DFT results

formula, symmetry, functional, result
Ni₄Pd₃Pt₂, C2/m, DFT-r2SCAN, platinum site moment 0.40 Bohr magnetons
CoTcF₆, R3̄, r²SCAN+U, magnetization M 0.00 μ_B/atom
PbFCl-type SrIF, -, r²SCAN shifted to the HSE06 gap + SOC, RI (long-wavelength limit) 1.87; electronic part of the relative permittivity (εel) 3.49; n(589 nm) 1.91; birefringence in the long-wavelength limit 0.058; birefringence value (Δn) at λ = 589 nm 0.064; Vd 30
HfTi₂Sn, Cmcm, DFT-r2SCAN, ρ × λ (worst axis) 41.1 ×10⁻¹⁶ Ω m²
Hf₅VFe₄, P4/mmm, DFT-r2SCAN, electronic density of states N(EF) with SO coupling 0.35 per eV per atom; E_coh with spin-orbit coupling 5.44 eV/atom
Sc₂Pt₃Zn₂, C2/m, DFT-r2SCAN, ε1 at 633 nm -3.6; imaginary relative permittivity (2nk) at 633 nm 20
K4ZnSi2O7, P-1, DFT-r2SCAN, electron DOS effective mass 0.55 m_0; electron effective density of states (Nc) at 300 K 1e+19 cm^-3; splitting between the lowest and second-lowest conduction bands 2.03 eV; hole effective mass mh* 8.4 m_0; hole density-of-states effective mass 14 m_0; effective density of states in the valence band at 300 K 1.3e+21 cm^-3
MnOs2O8, P-1, r²SCAN+rVV10, mean Bader charge on manganese atoms 1.81 e; mean Bader charge on osmium atoms 2.62 e; mean Bader charge on oxygen atoms -0.88 e
Ba₅(AsO₄)₃Cl, P6₃/m, DFT-r2SCAN, bulk modulus B0 60 GPa
Rh₅AgGa₄, P4/mmm, DFT-r2SCAN, nearest-neighbour Rh–Ga distance 2.50 Å; nearest-neighbour Rh–Ag distance 2.83 Å
SrIr₂GeSi, I4mm, DFT-r2SCAN, elastic tensor component C11 267 GPa; elastic tensor component C12 93.9 GPa; elastic tensor component C13 56.8 GPa; elastic tensor component C33 120 GPa; elastic tensor component C44 81.8 GPa; elastic tensor component C66 118 GPa
Rb₂CrCl₄, Cmce, r²SCAN+U+rVV10, E_form -1.91 eV/atom